{"formula": "ZrN", "sg": "Fm-3m", "case": "interstitial Sn", "xc": "DFT (r2SCAN)", "remark": "not checked against measurements; it pushes an atom of N off its site", "solution energy of Sn relative to bulk Sn [eV]": 12.28}